* m-HfO₂(010) clad between W(110) electrode layers, O vacancy (4.4 Å into the monoclinic HfO2(010) from the electrode's outer plane; nearest its centre are O at 2.0 Å, Hf at 2.3 Å and Hf at 2.4 Å) in a stack: PBEsol on r2SCAN geometries (remark: atoms' shifts narrowly missed their lab check; one small model of the interface; a lower structure may be missing) defect-induced initial-state O 1s CLS of a single atom at 3.4 Å from the centre of the defect -0.10 eV, defect-induced initial-state Hf 4f CLS of a single atom at 3.5 Å from the centre of the defect 0.07 eV, defect-induced initial-state O 1s CLS of a single atom at 3.5 Å from the centre of the defect 0.10 eV, defect-induced initial-state Hf 4f CLS of a single atom at 3.6 Å from the centre of the defect -0.02 eV
* Al2O3 on GaN(0001), interstitial H (charge +1; 2.1 Å into the amorphous Al2O3 from the interface at the N face (000-1) of GaN; nearest its centre are H at 0.0 Å, O at 1.0 Å and O at 1.6 Å) in a stack: PBEsol on HSE06 geometries (remark: atoms' shifts narrowly missed their lab check; one small model of the interface; the glass has partly ordered; includes a wider rearrangement of the stack) defect-induced ΔE_B(O 1s) (initial state, one atom 3.0 Å from the defect center, lower of 2 distinct values there) 0.39 eV, initial-state O 1s core-electron binding energy shift (ΔCEBE) induced by the defect on one atom lying 3.0 Å from its centre, the higher in value of 2 classes at that radius 0.48 eV, defect-induced ΔE_B(O 1s) (initial state, one atom 3.1 Å from the defect center, lower of 2 distinct values there) 0.45 eV, initial-state O 1s core-electron binding energy shift (ΔCEBE) induced by the defect on one atom lying 3.1 Å from its centre, the higher in value of 2 classes at that radius 0.57 eV, defect-induced initial-state Al 2p CLS of a single atom at 3.1 Å from the centre of the defect 0.61 eV, defect-induced initial-state O 1s CLS of a single atom at 3.2 Å from the centre of the defect 0.41 eV
* atomistic model 2 of the all-amorphous SiO₂-on-InGaZnO₄ stack, Cu on Ga's site with added H (charge 0; spin moment 1 μB; 3.6 Å into the amorphous InGaZnO4 from the interface; nearest its centre are O at 1.1 Å, O at 1.8 Å and Ga at 2.0 Å) in a stack: PBEsol on HSE06 geometries (remark: atoms' shifts narrowly missed their lab check; one small model of the interface; a lower structure may be missing) defect-induced initial-state O 1s CLS of a single atom at 3.9 Å from the centre of the defect 0.04 eV, defect-induced initial-state Ga 2p CLS of a single atom at 3.9 Å from the centre of the defect 0.19 eV, defect-induced initial-state O 1s CLS of a single atom at 4.2 Å from the centre of the defect 0.15 eV, defect-induced initial-state In 3d CLS of a single atom at 4.8 Å from the centre of the defect -0.07 eV, defect-induced initial-state In 3d CLS of a single atom at 5.2 Å from the centre of the defect 0.00 eV
* m-HfO₂(001) on a-SiO₂, interstitial H (charge -1; 4.5 Å into the monoclinic HfO2 from the interface; nearest its centre are H at 0.0 Å, Hf at 2.0 Å and O at 2.1 Å) in a stack: PBEsol on HSE06 geometries (remark: atoms' shifts narrowly missed their lab check; one small model of the interface) defect-induced initial-state O 1s CLS of a single atom at 3.8 Å from the centre of the defect -0.18 eV
* amorphous Al₂O₃ layer between (110)-oriented molybdenum electrodes with an additional 6.2 oxygen atoms per square nanometre, N on O's site (1.0 Å outside the electrode's outer plane; nearest its centre are N at 0.0 Å, Al at 1.9 Å and Mo at 2.0 Å) in a stack: PBEsol on r2SCAN geometries (remark: atoms' shifts narrowly missed their lab check; one small model of the interface; the stack has a lower, rebuilt form; includes a wider rearrangement of the stack; atoms move off their sites) initial-state O 1s core-electron binding energy shift (ΔCEBE) induced by the defect on one atom lying 3.5 Å from its centre, the higher in value of 2 classes at that radius 0.06 eV, defect-induced ΔE_B(Mo 3d) (initial state, one atom 3.7 Å from the defect center, lower of 2 distinct values there) 0.08 eV, initial-state Mo 3d core-electron binding energy shift (ΔCEBE) induced by the defect on one atom lying 3.7 Å from its centre, the higher in value of 2 classes at that radius 0.30 eV, defect-induced initial-state Al 2p CLS of a single atom at 3.8 Å from the centre of the defect -0.09 eV
* all-amorphous Al₂O₃-on-InGaZnO₄ stack, interstitial O (charge +1; spin moment 1 μB; 5.5 Å into the amorphous InGaZnO4 from the interface; nearest its centre are O at 0.0 Å, O at 1.3 Å and Ga at 2.0 Å) in a stack: PBEsol on HSE06 geometries (remark: atoms' shifts narrowly missed their lab check; one small model of the interface; includes a wider rearrangement of the stack) defect-induced ΔE_B(O 1s) (initial state, one atom 3.4 Å from the defect center, lower of 2 distinct values there) 0.00 eV, initial-state O 1s core-electron binding energy shift (ΔCEBE) induced by the defect on one atom lying 3.4 Å from its centre, the higher in value of 2 classes at that radius 0.24 eV, defect-induced initial-state Ga 2p CLS of a single atom at 3.4 Å from the centre of the defect 0.26 eV
* SiO₂ on Si₀.₇₅Ge₀.₂₅(110) biaxially strained to the Si lattice constant, Si dangling bond (backed by two O and one Si) with added F (charge 0; 1.7 Å into the amorphous SiO2 from the interface; nearest its centre are F at 0.8 Å, Si at 0.8 Å and O at 2.0 Å) in a stack: PBEsol on HSE06 geometries (remark: atoms' shifts narrowly missed their lab check; one small model of the interface) defect-induced initial-state O 1s CLS of a single atom at 4.2 Å from the centre of the defect 0.04 eV, defect-induced initial-state O 1s CLS of a single atom at 4.3 Å from the centre of the defect -0.04 eV, defect-induced initial-state O 1s CLS of a single atom at 4.4 Å from the centre of the defect 0.01 eV, defect-induced initial-state Si 2p CLS of a single atom at 4.4 Å from the centre of the defect -0.04 eV
* Hf₀.₅Zr₀.₅O₂/SiO₂ gate stack on Si(001), O vacancy (charge 0; 0.9 Å into the amorphous Hf0.5Zr0.5O2 from the SiO2/Hf0.5Zr0.5O2 interface nearest the channel's lower face; nearest its centre are Si at 1.4 Å, Zr at 2.2 Å and Zr at 2.2 Å) in a stack: PBEsol on HSE06 geometries (remark: atoms' shifts narrowly missed their lab check; one small model of the interface) defect-induced initial-state O 1s CLS of a single atom at 2.8 Å from the centre of the defect -0.47 eV, defect-induced initial-state O 1s CLS of a single atom at 2.9 Å from the centre of the defect 0.08 eV, defect-induced initial-state O 1s CLS of a single atom at 3.2 Å from the centre of the defect 0.01 eV, defect-induced initial-state O 1s CLS of a single atom at 3.4 Å from the centre of the defect 0.02 eV, defect-induced initial-state Hf 4f CLS of a single atom at 3.6 Å from the centre of the defect -0.05 eV, defect-induced initial-state O 1s CLS of a single atom at 3.6 Å from the centre of the defect -0.09 eV